DFT results

| compound | symmetry | system | functional | remark | result |
|---|---|---|---|---|---|
| Ca3 O14 Sc3 Si2 Ta1 | P321, trigonal | - | DFT-LDA | doubtful: it includes the strain energy of another functional's geometry | energy of formation -3.58 eV per atom |
| S2 Y1 | C2/m, monoclinic | - | TASK | - | hole mass (harmonic mean over directions) 1.107 m_e |
| Mo1 Ti4 | I4/m, tetragonal | - | GGA-PBEsol | - | density of states within about 0.2 eV of the Fermi level 1.553 states/eV per atom |
| Cl6 Sn1 Tl2 | Fm-3m, cubic | - | r2SCAN meta-GGA | doubtful | hole mass (harmonic mean over directions) 1.583 m_e |
| Ni3Ag2Cu2 | C2/m | - | MACE-MPA-0 (machine-learned potential) | - | energy of formation 0.12 eV per atom |
| Al1 Cr1 N2 Ti4 | P-6m2, hexagonal | - | r2SCAN meta-GGA | doubtful | energy of formation -1.10 eV per atom |
| Mn4FeGe | Cmmm | - | GGA-PBEsol | doubtful | lowest optical phonon at the zone centre (negative if imaginary) 129.6 cm⁻¹ |
| Ga1 In1 S3 | Cmc21, orthorhombic | (010) biaxial strain, ε = +2.4% | r2SCAN+D3(BJ) | - | longest distance from S to its first shell of neighbours 2.718 Å; strain normal to the (010) plane -1.822 % |